- ordered W0.5Mo0.5O3 (P4mm), (001) biaxial strain, ε = -2%: GGA-PBEsol unit-cell edge length a 5.178 Å, density 5.693 g cm⁻³, mean nearest-neighbour distance 1.788 Å, distance from Mo to its farthest first-shell neighbor 1.863 Å
- ordered W0.5Mo0.5 (Cmmm), +2% equibiaxial strain in (010), other strain components zero: r²SCAN average DOS within approximately ±0.2 eV of the Fermi level 0.490 states/eV per atom, avg. Fermi velocity vF 7.865 10⁵ m/s, energy relative to the unstrained structure 24.85 meV atom⁻¹, average in-plane normal stress (+ tensile, − compressive) 12.21 GPa
- Nb3Mo5 (C2/m): GGA-PBEsol average distance from the Nb site to its 8 nearest neighbors 2.755 Å
- Sn11VO24 (Pmm2), on the lattice of Zr11VO24: GGA-PBE (remark: doubtful) average DOS within approximately ±0.4 eV of the Fermi level 0.085 states/eV per atom
- NbZrTi2Si8 (Amm2): optB88-vdW average DOS within approximately ±0.4 eV of the Fermi level 0.348 states/eV per atom
- HfZr3Ti2N6 (Amm2), (001) biaxial strain, ε = +1.5%: GGA-PBE cell volume per atom 11.6 Å³/atom
- MoAl2 (I41/amd), +1% biaxial strain in the (001) plane: PET-OMAD-S (machine-learned potential) energy relative to the unstrained structure 1.869 meV atom⁻¹, average in-plane normal stress (+ tensile, − compressive) 1.995 GPa
- LaIrSi3 (I4mm), -3% biaxial strain in the (001) plane, other dimensions held: r²SCAN (remark: without LO-TO splitting) highest phonon wavenumber at q = 0 (without LO–TO splitting) 411 cm^-1
- Cs2CoZn2O4 (C2/c): PBE+U cell volume per atom 17.5 Å³/atom
- Pb2NbHfO6 (P4/mmm): SevenNet-l3i5 (machine-learned potential) cell volume per atom 14.2 Å³/atom
- In2GeSiO7 (Cm): DFT-LDA (remark: doubtful: it includes the strain energy of another functional's geometry) formation energy per atom -2.21 eV atom⁻¹
- In4Al3GaS12 (R3): GGA-PBE cell volume per atom 20.1 Å³/atom
- SnPtS3Se (P3m1), -2.4% equibiaxial strain in (0001), other strain components zero: GW (G0W0@PBE) computed minimum vertical band gap 1.974 eV
- FeNiB2 (Amm2), uniaxial strain ∥ [010]: -2.4%: PET-OMat-S (machine-learned potential) energy relative to the unstrained structure 3.344 meV atom⁻¹, uniaxial tensile stress (negative in compression) -5.546 GPa
- vanadium nitride (VN) (Fm-3m), in the NbN lattice: AM05 average DOS within approximately ±0.2 eV of the Fermi level 1.221 states/eV per atom, spin polarization near EF 31.46 %, largest atomic spin magnetic moment 0.506 μB
- NbAs (I41md): GGA-PBE frequency of the lowest Γ-point optical mode (negative values denote imaginary frequencies) 142.6 cm^-1
- Mg4SnZnO6 (P2/m): SevenNet-l3i5 (machine-learned potential) (remark: without LO-TO splitting) highest phonon wavenumber at q = 0 (without LO–TO splitting) 513 cm^-1
- lonsdaleite (carbon) (P6_3/mmc), (0001) biaxial strain, ε = -0.8%: SevenNet-0 (machine-learned potential) energy relative to the unstrained structure 2.380 meV atom⁻¹, average in-plane normal stress (+ tensile, − compressive) -8.583 GPa
- CsCaVF6 (Imma): PBE+U formation energy per atom -3.58 eV atom⁻¹
- Ag3Cu3Sn2 (Pm): PET-MAD-S 1.6 (machine-learned potential) arithmetic mean of the Voigt and Reuss shear moduli 24.28 GPa, Young's modulus (Voigt–Reuss–Hill average) 67.15 GPa
- PbSnSSe (P-6m2), at 1 GPa: rev-vdW-DF2 cell volume per atom 33.5 Å³/atom
- SrSe2 (I4/mcm): GGA-PBEsol B0 47 GPa
- GeBi2S2Te2 (Imm2): r²SCAN cell volume per atom 32.9 Å³/atom
- Ag2I3 (R-3c), at 3 GPa: r²SCAN cell volume per atom 29.9 Å³/atom